Calculated properties

RPBE//rev-vdW-DF2 predicts that the reaction Mo(CH2CHCH2)Cp(CO)2* → Mo(CH2CCH2)Cp(CO)2* + H* on Mo(321) precovered with 1.8 (Cp) per nm² (supercell area of 1.67 nm²) (remark: an adsorbate's ring lies on the surface, and has nearly left its metal; it may split as it lands) has an activation barrier from the adsorbed reactant of 1.03 eV.
HISS gives P on Si's site near the interface of SiO2 on Si(001) (model 3) (3.4 Å into the Si from interface 1) (remark: one site in one model; the same calculation in HSE06 missed its lab check) a transition level above valence band of Si (+1/0) of 1.38 eV.
HSE06 on r²SCAN geometries predicts that an O atom (bonded to 3 In and 1 Zn; 3.80 Å from the defect) at interstitial H (charge -1; as H on metal; nearest metals In at 1.8 Å, Zn at 2.6 Å, In at 3.1 Å, Zn at 3.1 Å and Zn at 3.1 Å) in amorphous indium zinc oxide with an atomic In:Zn ratio of 1:1 (remark: such values missed their lab check; a learned potential made the glass; usually not the lowest form at this charge; the sign means little, as η is near 1) has a quadrupole coupling C_Q of ¹⁷O of 1.63 MHz.
optB86b-vdW on r²SCAN geometries predicts that the Cd_N defect in Ti2CN (I41/amd) (chemically ordered alloy) (remark: not checked against measurements) has a solution energy (against bulk Cd and N2) of 8.79 eV.
optB88-vdW//rev-vdW-DF2 gives the reaction RhF6* → RhF5* + F* on Si-terminated MnP-type RhSi(011) (axes b < a < c) precovered with 7.6 CH3 per nm² (1.58 nm² cell) (remark: the same calculation in rev-vdW-DF2 missed its lab check on clean surfaces' barriers; the layer rearranges into a higher form than its reference, and a lower one may exist; the search may have missed a lower arrangement of the layer; any barrier to entering the layer is left out) an energy of the transition state relative to the gas-phase reactant of -4.70 eV.
DFT-HSE06 predicts that the S_O defect in α-quartz germanium dioxide (P3121) (total magnetic moment 1 μB for q = +1 and 0 μB for q = 0) (remark: the same atoms are lower as another defect; such values missed their lab check) has a relaxation energy (charge +1, from the geometry of charge 0) of 0.93 eV, a Huang Rhys factor (charge +1, from the geometry of charge 0) of 25, an effective phonon energy (charge +1, along the +1/0 configuration coordinate) of 29 meV, a relaxation energy (charge 0, from the geometry of charge +1) of 1.01 eV, a Huang Rhys factor (charge 0, from the geometry of charge +1) of 25 and an effective phonon energy (charge 0, along the +1/0 configuration coordinate) of 32 meV.
DFT-HSE06 predicts that the (Zn_Al + Li_Al) complex in wurtzite aluminum nitride (P63mc) (charge-state-specific ground-state geometry) (remark: the pair may not be bound; not checked against measurements) has a relaxation volume (charge -2, Fermi level at the valence band top) of 8.2 Å³, a relaxation volume (charge -2, Fermi level at the conduction band bottom) of -5.8 Å³, a slope of the formation energy with tensile biaxial strain in the (001) plane (charge -2, Fermi level at the valence band top) of -417 meV/%, a slope of the formation energy with tensile strain under uniaxial stress along [100] (charge -2, Fermi level at the valence band top, minimum over orientations) of -150 meV/% and a slope of the formation energy with tensile strain under uniaxial stress along [100] (charge -2, Fermi level at the valence band top, maximum over orientations) of -147 meV/%.
r²SCAN on HSE06 geometries gives a C vacancy next to vanadium on the Si site in 4H-silicon carbide (P63mc) (4H polytype, charge -2, spin 1/2, on the hexagonal site of C and the quasi-cubic site of Si, about Cs symmetry, nucleus: C with 3 Si at 1.84 to 1.85 Å and 1 V at 2.12 Å, 2.12 Å from the atom with the most spin, mean of 2 alike) a net spin on the atom (in its Voronoi cell) of 0.006 electrons.
r²SCAN molecular dynamics predicts that one impact of a neutral 35 eV Ar atom on initially bare Si(100), with buckled dimers (p(2×2)), after adding 13.5 F per nm² (incident along the normal, aimed at a point 0.1 Å from the highest Si atom, on a line that passes 1.30 Å from F 0.8 Å above the top and 1.50 Å from F 0.6 Å above the top, slab at 0 K, depths below the host's highest atom, negative above it) (remark: one trajectory, not a mean) has a kinetic energy of the projectile (at 1 fs) of 35.03 eV, a kinetic energy of the projectile (at 6 fs) of 34.85 eV, a kinetic energy of the projectile (at 11 fs) of 33.10 eV, a kinetic energy of the projectile (at 16.4 fs) of 24.85 eV, a kinetic energy of the projectile (at 21.8 fs) of 7.19 eV and a kinetic energy of the projectile (at 27.8 fs) of 1.04 eV.
r²SCAN+rVV10 predicts that the reaction In-O + HF → In-F + H-O of one molecule with one In-O bond in InGaZnO4 (amorphous) (for one 2.13 Å In–O linkage taken as typical, its attacked In having 6 bonds to O and its outgoing O having 1 to Ga and 2 to In, at 98° and 136° to the linkage) (remark: this method missed its lab check on reaction energies; a learned potential made the glass; other bonds change too; the search is unsure in glasses with a metal; the molecule falls apart with no barrier; the attacked bond doesn't fully break) has a reaction energy (from the free gas and the empty glass, negative if favourable) of -0.73 eV.
ωB97X-D3(BJ) gives the reactant complex of the gas-phase abstraction Ir(EtCp)(CO)2 + H → Ir(cyclo[C(CH2CH2)CHCHCHCH])(CO)2 + H2 (doublet spin state) a C-H distance (bond that the reaction breaks) of 1.10 Å, a C-H Mayer bond order (bond that the reaction breaks) of 0.97, a H-H distance (bond that the reaction forms) of 3.57 Å and a H-H Mayer bond order (bond that the reaction forms) of 0.00.
r²SCAN+rVV10 predicts that a Cl atom (bonded to Hf of the surface; accepting an H bond from O) of reacted HCl (split into Cl (on Hf) and H (on O)) on (001)-oriented monoclinic HfO2 after surface hydroxylation (7.6 × 10¹⁴ OH/cm² in bridging sites) (at a coverage of 0.95/nm²) (remark: other products may be lower) has a bond length Cl-Hf (to the surface) of 2.58 Å, a hydrogen-bond length from H to its acceptor (accepted from O) of 2.43 Å and a height above the adsorbate-free surface's top heavy atom of 1.3 Å.
RPBE + harmonic transition-state theory on rescaled r²SCAN geometries and vibrations gives C_i migration in MoP (molybdenum phosphide) (P-6m2) (along the fastest diffusion direction, in the (001) plane) (remark: not checked against measurements; most of the impurity would be trapped at vacancies, so a measured diffusivity would be lower) a log10 of the diffusivity in m²/s (100 °C) of -21.1, a log10 of the diffusivity in m²/s (400 °C) of -14.6, a log10 of the diffusivity in m²/s (800 °C) of -11.6, an activation energy of diffusion (Arrhenius slope at 400 °C) of 1.07 eV and a log10 of the diffusion prefactor D0 in m²/s (400 °C) of -6.5.
DFT-r2SCAN predicts that an O atom (bonded to 2 In and 2 Ga; 2.57 Å from the defect) at an O vacancy holding two H (charge 0; as two H on metals; the missing O was bonded to 4 In; nearest metals In at 2.2 Å, In at 2.2 Å, In at 2.3 Å, In at 2.4 Å and Ga at 3.7 Å) in amorphous indium gallium oxide with an atomic In:Ga ratio of 2:1 (remark: not checked against measurements; a learned potential made the glass; with the core hole its sign may differ) has an initial-state O 1s binding-energy shift (relative to its element's mean in the defect-free film) of 0.44 eV and an initial-state O 1s binding-energy shift (relative to the same atom without the defect) of 0.03 eV.
r²SCAN+rVV10 predicts that the reaction Si-O + H2 → Si-H + H-O of one molecule with one Si-O bond in amorphous SiOₓ with x = 1.75 (modelled as Si40O70) (at one 1.65 Å bond picked for a low transition state, with the attacked Si bonded to 2 O and 2 Si, and the leaving O to 2 Si at an angle of 146° to the bond) (remark: the glass is a bond-switching model) has a calculated gap of the cell at Γ (before the molecule comes) of 4.66 eV, a calculated gap of the cell at Γ (with the molecule beside it, before it reacts) of 4.65 eV, a calculated gap of the cell at Γ (at the transition state) of 4.82 eV and a calculated gap of the cell at Γ (in the product) of 5.17 eV.
CCSD(T)//ωB97X-D3(BJ) gives the gas-phase dissociative ionization e⁻ + PH(NEtMe)2 → P(NEtMe)2⁺ + H + 2 e⁻ (remark: not checked against measurements) a thermochemical threshold energy at 0 K of 8.53 eV.
DFT-r2SCAN gives vanadium (V, which isn't a vacancy) on Y's site in cubic Y2O3 (Ia-3) (on the Y site with 6 O neighbours at a mean 2.28 Å, net spin 1 μB at charge +1 and 2 μB at charge 0) (remark: this method missed its lab check) a transition level above valence band (+1/0) of 2.22 eV and a transition level below conduction band (+1/0) of 2.45 eV.
DFT (LDA) gives perovskite-phase BaTiO3 with Na occupying 2 of the Ba sites and Ta occupying 2 of the Ti sites in 8 formula units (single SQS, zero stress, Cm, pseudocubic a ≤ b ≤ c, monodomain, 0 K, clamped) (remark: the same calculation in r2SCAN+rVV10 missed its lab check; the cell is polar, so this may be a frozen ferroelectric's response) a lowest principal static permittivity of 43.4, a middle principal static permittivity of 80.0 and a highest principal static permittivity of 133.
HSE06 on r²SCAN geometries predicts that a Zn atom (bonded to 4 O; 3.78 Å from the defect) at an O vacancy (charge +2; the missing O was bonded to 3 Ga; nearest metals Ga at 1.8 Å, Ga at 2.2 Å, Ga at 2.5 Å, Zn at 2.9 Å and Zn at 3.8 Å) in amorphous gallium zinc oxide with an atomic Ga:Zn ratio of 1:1 (remark: such values missed their lab check; a learned potential made the glass; includes a lasting rearrangement of the glass) has a quadrupole coupling C_Q of ⁶⁷Zn of 20.6 MHz.
ωB97X-D3(BJ) predicts that the transition state of the gas-phase protolysis Rh(EtCp)(CO)2 + CH3OH → Rh(CH3O)(CO)2 + EtCpH (singlet path; EtCpH: 1-ethylcyclopentadiene) has a Rh-C distance (breaking bond) of 2.37 Å, a Rh-C Mayer bond order (breaking bond) of 0.65, a H-O distance (breaking bond) of 1.37 Å, a H-O Mayer bond order (breaking bond) of 0.27, a Rh-O distance (forming bond) of 2.03 Å and a Rh-O Mayer bond order (forming bond) of 0.47.
DFT-HSE06 gives Sn on Ga's site next to interstitial F in wurtzite GaN (P63mc) (charge +1, spin 1/2, about C1 symmetry, nucleus: Ga with 4 N at 1.89 to 1.95 Å, 1.89 Å from the atom with the most spin) (remark: the isotropic part lacks core polarization) an isotropic ⁶⁹Ga hyperfine coupling a of -107 MHz and an axial ⁶⁹Ga hyperfine coupling b (A∥ = a + 2b) of 2.26 MHz.
optB86b-vdW on r²SCAN geometries gives Hf_i migration in WN (tungsten mononitride) (Pm-3m) (remark: not checked against measurements; a lower path may be missing) a migration barrier (in all three dimensions) of 6.17 eV and a solution energy at the highest saddle (against bulk Hf) of 4.65 eV.
HSE06 on r²SCAN geometries predicts that an O atom (bonded to 1 In and 2 Ga; 2.95 Å from the defect) at an O vacancy holding one H (charge +1; as H on metal; the missing O was bonded to 1 In and 3 Ga; nearest metals Ga at 1.9 Å, Ga at 1.9 Å, Ga at 2.4 Å, In at 2.7 Å and Ga at 3.2 Å) in amorphous indium gallium oxide with an atomic In:Ga ratio of 1:2 (remark: such values missed their lab check; a learned potential made the glass) has a quadrupole coupling C_Q of ¹⁷O of 5.76 MHz.
RPBE//rev-vdW-DF2 gives the reaction Al(C2H5)3* → Al(C2H5)2* + C2H5* on Al-terminated γ-TiAl(110) precovered with 6.6 C2H5 per nm² (1.37 nm² cell) (remark: the surface itself rearranges; an adsorbed state may be short-lived; the barrier may be too high, as the path starts above the reactants' lowest state; the saddle has no imaginary mode on a rigid slab; the layer rearranges into a higher form than its reference, and a lower one may exist; may include a further rebuilding of the surface; the reactant is unbound in this method, so this means little) an activation barrier from the adsorbed reactant of 5.18 eV.
ωB97M-V/SMD//B3LYP-D4 gives the aqueous reaction of water with the SiO2 model cluster Si(OH)2F-OSiH3 that breaks the Si–O bond (4 additional explicit water molecules, pure water, associative mechanism) (remark: this method missed its lab check) a Gibbs energy of the reactant complex relative to the separated reactants (25 °C) of 10.4 kJ/mol, a Gibbs energy of the first transition state relative to the separated reactants (Si-O forms, 25 °C) of 40.1 kJ/mol, a Gibbs energy of the first intermediate relative to the separated reactants (adduct, 25 °C) of 30.7 kJ/mol, a Gibbs energy of the second intermediate relative to the separated reactants (adduct, 25 °C) of 49.8 kJ/mol, a Gibbs energy of the third transition state relative to the separated reactants (H transfer, 25 °C) of 55.4 kJ/mol and a Gibbs energy of the third intermediate relative to the separated reactants (adduct, 25 °C) of 51.2 kJ/mol.
ωB97M-V//ωB97X-D3(BJ) gives the gas-phase protolysis Rh(CH2CHCHCH2)Cp + CH3CH2OH → Rh(CH2CHCHCH2)(CH3CH2O) + CpH (remark: this method missed its lab check on activation energies; the saddle lies below the separated products) an activation enthalpy at 298 K (from separated reactants, singlet path) of 135.1 kJ/mol.
r²SCAN-D4//ωB97X-D3(BJ) predicts that the gas-phase insertion Si(CH3)3(N(CH3)2) + GeH2 → CH3GeH2Si(CH3)2N(CH3)CH3 (remark: the same calculation in ωB97M-V missed its lab check on activation energies) has an activation enthalpy at 298 K (from separated reactants, singlet path) of 24.4 kJ/mol.
r²SCAN+rVV10 gives the reaction S-S + CH3OH → S-OCH3 + H-S of one molecule with one S-S bond in GeS2 (amorphous) (at one 2.06 Å bond picked for a low transition state, with the attacked S bonded to 1 S and 1 Ge, and the leaving S to 1 S and 1 Ge at an angle of 100° to the bond, in the product) (remark: a learned potential made the glass; other bonds change too) a distance from the attacked S to the leaving S of 3.15 Å, a distance from the attacked S to the molecule's O of 1.68 Å, a distance from the molecule's O to the transferred H of 5.12 Å and a distance from the leaving S to the transferred H of 1.35 Å.
DFT-r2SCAN gives an O atom (bonded to 4 In; 3.34 Å from the defect) at an O vacancy holding one H (charge +1; as H on metal; the missing O was bonded to 3 In and 1 Ga; nearest metals Ga at 1.9 Å, In at 2.3 Å, In at 2.5 Å, In at 2.8 Å and In at 3.5 Å) in amorphous indium gallium zinc oxide with an atomic ratio of In:Ga:Zn = 10:1:1 (remark: not checked against measurements; a learned potential made the glass; without the cell's charged background, about 0.2 eV higher per unit of positive charge; with the core hole its sign may differ) an initial-state O 1s binding-energy shift (relative to its element's mean in the defect-free film) of 0.45 eV and an initial-state O 1s binding-energy shift (relative to the same atom without the defect) of 0.14 eV.
RPBE ΔSCF on r²SCAN+rVV10 geometries gives a surface Pd atom (bonded to H and 9 Pd, and to Si of the adsorbate; 0.1 Å above the adsorbate-free surface's top heavy atom) beside reacted SiH2I2 (split into SiH (on Pd), H (on Pd) and 2 × I (on Pd)) on bare Pd(111) (coverage 0.95 per nm²) (remark: its lab check passed, but had no case like this; other products may be lower) a core-level Pd 3d5/2 binding energy (from the Fermi level, calibrated to one measured line) of 335.98 eV and a core-level Pd 3d5/2 binding-energy shift (relative to the substrate's own line) of 0.90 eV.
optB88-vdW//rev-vdW-DF2 gives the Al(CH3)2Cl* → Al(CH3)2* + Cl* step on NiAl(110) with Al/Ni termination and a dmap precoverage of 2.4 nm⁻² (1.64 nm² cell, dmap: 1-dimethylamino-2-propoxide) (remark: the same calculation in rev-vdW-DF2 missed its lab check on clean surfaces' barriers; the layer has a lower arrangement that the search missed) an activation barrier from the adsorbed reactant of 0.28 eV.
DFT-HSE06 gives N substituting for O near the interface of Al2O3 on Al0.25Ga0.75N(0001) (2.8 Å deep in a-Al2O3 on Ga-face Al0.25Ga0.75N (0001), interface 1, 4 Al neighbours) (remark: one site in one model) a net spin moment (charge state +3) of 0.00 μB, a length of the N atom's shortest bond, to O (charge state +3) of 1.433 Å and an intrinsic atomic orbital (IAO) charge of the N atom (charge state +3) of -0.19 e.